Simulation summary

With r²SCAN ΔSCF, we obtain for an In atom (with a share of the trapped electrons; neighbours O at 2.16, 2.17, 2.32 and 2.39 Å; nearest metal Ga at 2.64 Å; 2.59 Å from the defect) at an O vacancy holding one H (charge -1; as H on metal; the missing O was bonded to 2 Ga and 1 Zn; nearest metals Ga at 2.0 Å, Ga at 2.2 Å, In at 2.6 Å, Zn at 2.6 Å and Ga at 3.3 Å) in InGaZnO$_{4}$ (amorphous, low density, 5.24 g/cm³) (remark: not checked against measurements; a learned potential made the glass; it may ionize in a larger cell; metals trap two of the electrons, and in HSE06 such forms are almost never as stable as charge +1; without the cell's charged background, about 0.2 eV higher per unit of positive charge) an In 3d core-level binding energy shift relative to the In average in the defect-free film of -0.35 eV.